Calculated properties

mBEEF gives Al3As2B4N5 [Imm2] a density of states within about 0.4 eV of the Fermi level of 0.106 states/eV per atom. r2SCAN predicts that Al6AsP2Sb3 [P3m1] has a bulk modulus of 67 GPa. r2SCAN predicts that Pt2PdFe9 [P4/mmm] (remark: doubtful: it includes the strain energy of another functional's geometry) has a formation energy of -0.08 eV per atom. PET-OMat-S (machine-learned potential) predicts that Cu4InLi [F-43m] has a volume of 14.3 Å³ per atom. PET-MAD-S 1.6 (machine-learned potential) predicts that N2TlV [Fd-3m] has a shear modulus (Hill average) of 26.68 GPa, a Young's modulus (Hill average) of 74.07 GPa, an elastic constant C11 of 130.6 GPa, an elastic constant C12 of 100.5 GPa, an elastic constant C44 of 39.06 GPa and a Poisson's ratio (Hill average) of 0.388. r2SCAN+rVV10 predicts that AgAu7 [Fm-3m] has a density of states within about 0.2 eV of the Fermi level of 0.287 states/eV per atom. PBEsol gives tetragonal zircon bismuth vanadium tetraoxide [I4_1/amd] (-1.6% biaxial strain in the (100) plane) a hole mass (harmonic mean over directions) of 0.701 m_e, an energy relative to the unstrained cell of 7.356 meV/atom and a mean in-plane stress, positive in tension of -5.035 GPa. r2SCAN predicts that MoCo2NiSi5 [Cm] (-0.5% uniaxial strain along [001]) has a lattice constant a of 12.74 Å, a lattice constant b of 3.808 Å, a lattice constant c of 5.388 Å, a density of 5.790 g/cm³, a mean distance to the nearest neighbour of 2.313 Å and a shortest distance from Ni to its first shell of neighbours of 2.306 Å. GW (G₀W₀@r2SCAN) gives C10H2F4O2S [P-1] (at 2 GPa) a calculated band gap of 5.40 eV. TM predicts that CoCu5Pd3 [Imm2] (at 20 GPa) (remark: doubtful: the cells may be in different spin or electronic states, so their differences needn't come from the stated change) has a density of states within about 0.2 eV of the Fermi level of 0.638 states/eV per atom, a spin polarisation near the Fermi level of -51.54 % and a largest spin moment on one atom of 1.731 μB. LAK predicts that NbWTe4 [Cm] (remark: doubtful: it includes the strain energy of another functional's geometry) has a formation energy of -0.19 eV per atom. PBEsol gives Ag2Au3LiMg [C2] (remark: without LO-TO splitting) a highest zone-center phonon of 300 cm⁻¹. PBEsol+DMFT predicts that Ru2WZn [P4/mmm] has a largest lasting moment of a d shell in the paramagnet of 0.000 μB, a largest instantaneous moment of a d shell of 1.476 μB and a mass enhancement of the quasiparticles of 1.089. SevenNet-0 (machine-learned potential) gives Eu4MgZn3Ge4 [Imm2] (remark: without LO-TO splitting) a highest zone-center phonon of 261 cm⁻¹. PBEsol gives Na2S3Sb2Se [C2/m] an energy relative to the Pm order of -0.117 meV/atom. rVV10 predicts that CClSb [I4mm] has a calculated band gap of 1.67 eV. EAM (force field) predicts that Ag6AlCo [P4/mmm] (+1.5% biaxial strain in the (001) plane) has a volume of 16.4 Å³ per atom. MACE-MPA-0 (machine-learned potential) predicts that Cu3Ni2Ru [Pm] (remark: without LO-TO splitting) has a highest zone-center phonon of 234 cm⁻¹. revTPSS predicts that Ge3Mg4Sr [P4/mmm] has a density of states within about 0.2 eV of the Fermi level of 0.195 states/eV per atom. HSE06 predicts that Pb5SnS5Se [Pm] (remark: doubtful: the cell may not be fully relaxed) has a shortest distance from Se to its first shell of neighbours of 3.011 Å and a longest distance from Se to its first shell of neighbours of 3.058 Å. r2SCAN gives AgHSe [Cc] (remark: doubtful: it relaxed to a cell whose proportions differ from the given one's by over 8%) a hole mass (harmonic mean over directions) of 0.288 m_e and a median energy of the optical transitions of 4.916 eV. r2SCAN predicts that γ-zirconium monohydride (-0.8% biaxial strain in the (001) plane) (remark: without LO-TO splitting) has a highest zone-center phonon of 1331 cm⁻¹. PBEsol predicts that Sr2TaNO3 [Immm] (-1.5% biaxial strain in the (001) plane) has an energy relative to the unstrained cell of 7.529 meV/atom and a mean in-plane stress, positive in tension of -5.436 GPa. PET-OMat-S (machine-learned potential) predicts that Fe5Pd2Pt [Cmmm] has a formation energy of -0.04 eV per atom.